Formula	Symmetry	System	Functional	Lattice contribution to the c-axis thermal conductivity at 300 K from Boltzmann transport theory at the r2SCAN level [W/(m·K)]	κ_L enhancement of the isotopically pure crystal over natural abundance at 300 K in r2SCAN with van der Waals interactions [%]
Be₉Sb₂SiTe₈	P4̄m2	temperature: 300	r2SCAN+rVV10	35.76	62.2